rVV10 gives the (111) surface of NpH2 (Fm-3m) (11.8 Å film) (remark: not the ground state; doubtful: it includes the strain energy of another functional's geometry) a specific surface energy of 1.15 J m⁻².

SevenNet-l3i5 (machine-learned potential) predicts that a (11-20)-oriented surface of PdTe (palladium monotelluride) (R3m) (5.5 Å film) has a specific surface energy of 0.28 J m⁻².

PET-MAD-S 1.6 (machine-learned potential) predicts that a (10-10)-oriented surface of VMoP2 (P-3m1) (5.4 Å film) has a specific surface energy of 1.62 J m⁻².

DFT (LDA) predicts that a (100)-oriented surface of MgAl2GeN4 (I-42m) (6.8 Å film) (remark: doubtful: it includes the strain energy of another functional's geometry) has a specific surface energy of 3.80 J m⁻².

hybrid DFT (HSE06) gives a (100)-oriented surface of CaNi2O5 (Pmmn) (8.9 Å film) (remark: doubtful: it includes the strain energy of another functional's geometry) a specific surface energy of 0.86 J m⁻².

DFT (PBEsol) predicts that a (110)-oriented surface of MnFeGa (I4mm) (3.7 Å film) has a specific surface energy of 2.25 J m⁻².

DFT (r2SCAN) gives a (010)-oriented surface of In2AlSb3 (Pmmn) (11.7 Å film) (remark: doubtful: it includes the strain energy of another functional's geometry) a specific surface energy of 0.38 J m⁻².

hybrid DFT (HSE06) predicts that a (100)-oriented surface of Ba2MgAsSb (Cmc21) (7.1 Å film) has a specific surface energy of 0.75 J m⁻².

DFT (r2SCAN) predicts that a (11-20)-oriented surface of BaRhPd2Ga4 (R-3m) (8.5 Å film) has a specific surface energy of 0.90 J m⁻².

hybrid DFT (HSE06) predicts that a (110)-oriented surface of V2MoFe (Fm-3m) (4.1 Å film) (remark: doubtful: it includes the strain energy of another functional's geometry) has a specific surface energy of 3.08 J m⁻².

DFT (r2SCAN) gives a (10-10)-oriented surface of Sc2SbSe (R-3m) (10.2 Å film) (remark: doubtful: it includes the strain energy of another functional's geometry) a specific surface energy of 1.14 J m⁻².

HSEsol gives a (110)-oriented surface of VSnS4 (Imma) (4.9 Å film) (remark: doubtful: it includes the strain energy of another functional's geometry) a specific surface energy of 0.31 J m⁻².

DFT (PBEsol) gives a (010)-oriented surface of Ba5ZnIn2 (Pbam) (14.1 Å film) a specific surface energy of 0.36 J m⁻².

hybrid DFT (HSE06) predicts that the (010) surface of Pt2Au2Cu3 (P-1) (10.7 Å film) (remark: doubtful: it includes the strain energy of another functional's geometry) has a specific surface energy of 1.28 J m⁻².

BEEF-vdW predicts that a (100)-oriented surface of LaSnSe (P4/nmm) (12.5 Å film) (remark: doubtful: it includes the strain energy of another functional's geometry) has a specific surface energy of 0.86 J m⁻².

PET-OMat-S (machine-learned potential) predicts that the (110) surface of Cr2Ta2C3 (C2/m) (8.6 Å film) has a specific surface energy of 2.68 J m⁻².